{"formula": "amorphous Ga2O3", "case": "Ga atom (neighbours O at 1.83, 1.84 and 1.92 Å; H at 1.60 Å; nearest metal Ga at 3.06 Å; 1.6 Å from the defect) at an O vacancy holding two H (charge +2; as one H on metal and a hydroxyl; the missing O was bonded to 3 Ga; nearest metals Ga at 1.9 Å, Ga at 2.3 Å, Ga at 2.5 Å, Ga at 2.7 Å and Ga at 2.9 Å)", "xc": "DFT (r2SCAN)", "remark": "not checked against measurements; a learned potential made the glass; without the cell's charged background, about 0.2 eV higher per unit of positive charge; with the core hole its sign may differ", "initial-state Ga 1s binding-energy shift (relative to its element's mean in the defect-free film) [eV]": -0.15, "initial-state Ga 1s binding-energy shift (relative to the same atom without the defect) [eV]": -0.21}